Simulation summary

Calculations on the point defect Bi(Te) in cubic KHgTlTe [F-43m] (sublattice concentration 1/8) with DFT-HSE06 (remark: doubtful: it includes the strain energy of another functional's geometry) yield a substitution energy of 1.8 eV.
With optB86b-vdW+SOC, we obtain for the (100) surface of orthorhombic Mn5Ge [Cmmm] (d_slab = 3.7 Å) (remark: doubtful) a magnetic moment of 1.2 μB/atom.
With r²SCAN+SOC, we obtain for the point defect P(S) (4-fold site) in monoclinic TiVS3 [P2_1/m] (sublattice concentration 1/18) a density of states within about 0.4 eV of the Fermi level of 0.626 states/eV per atom.
Calculations on the point defect Fe(Rh) in hexagonal Rh6B2Sn3Bi2 [P-62m] (sublattice concentration 1/12) with DFT-PBEsol yield a substitution energy of 1.0 eV.